Within EDIP (force field), 2H-silicon carbide ([1$\bar{1}$00] axis strained by +2.4%, remaining dimensions unchanged) is found to have a total energy per atom referenced to zero strain of 7.881 meV per atom and a longitudinal stress in uniaxial tension (+) or compression (−) of 10.05 GPa.